First-principles data

With HSE06, we obtain for Pr₂O₃ [No. 164] a highest spin magnetic moment among all atomic sites of 1.892 μB.